Computed values

crystal & system & theory & remark & result \\
\hline
Ru(0001), with a quarter layer of O in hcp hollows (2×2) & surface Ru atom (bonded to H, O and 9 Ru; 1.1 Å below the adsorbate-free surface's top heavy atom; one of 2 alike) beside reacted AlH3(NMe3) (split into C3H11AlN (on O and Ru) and H (on Ru)), coverage 0.99 per nm² & RPBE ΔSCF on r2SCAN+rVV10 geometries & its lab check passed, but had no case like this; other products may be lower & core-level Ru 3d5/2 binding energy (from the Fermi level, calibrated to one measured line) 279.97 eV; core-level Ru 3d5/2 binding-energy shift (relative to the substrate's own line) -0.03 eV \\
bare RuAl(110) & surface Ru atom (bonded to H, 6 Al and 4 Ru, and to Si of the adsorbate; 0.2 Å above the adsorbate-free surface's top heavy atom) beside intact adsorbed SiH3, coverage 1.00 per nm² & RPBE ΔSCF on r2SCAN+rVV10 geometries & its lab check passed, but had no case like this; partly dissociated, with a bond stretched by over 18%; its calibration, in a metal, may not carry over; at best metastable, as a reacted form is lower & core-level Ru 3d5/2 binding energy (from the Fermi level, calibrated to one measured line) 278.99 eV \\
Mo(110)-(2×1)-O (θ = 1/2, 3-fold hollow sites) & Ru atom (in O4Ru; bonded to 4 O, and to 2 Mo of the surface) of reacted RuO4 (split into O3Ru (on Mo) and O (on Mo)), coverage = 0.89/nm2 & PBEsol ΔSCF on r2SCAN+rVV10 geometries & its lab check passed, but had no case like this; its calibration, in a metal, may not carry over; other products may be lower; less sure for a transition metal in a compound & core-level Ru 3d5/2 binding energy (from the Fermi level, calibrated to one measured line) 280.83 eV \\